DFT results

1. α-cristobalite SiO2(101) surface with 4.9 single silanol groups per nm², C atom (in C4H12NSi; bonded to N and 3 C) of the adsorbed product of the step O-H* + SiH2(NHtBu)2 → O-SiH2(NHtBu)* + tBuNH2, θ = 0.61 nm⁻²: PBEsol ΔSCF on r2SCAN+rVV10 geometries (remark: not checked against measurements; the product may have lower forms) core-level C 1s binding-energy shift (relative to C bonded to N and 3 C in gaseous SiH2(NHtBu)2) 0.26 eV